Calculated properties

Crystal, Symmetry, experimental value, Method, Theoretical bandgap [eV]
Ga2GeO5, "Cmcm, No. 63", -, DD-r2SCANH with spin-orbit coupling, 5.96
AsS, "Pbcn, No. 60", "AsS (realgar, P21/c): band gap 2.5 eV", r2SCAN+D4, 0.81
Mg8ZnN6, "C2/m, No. 12", -, DFT (r2SCAN), 1.69
Cs2S2O6, "P6_3mc, No. 186", -, DD-RSH-CAM with spin-orbit coupling, 9.74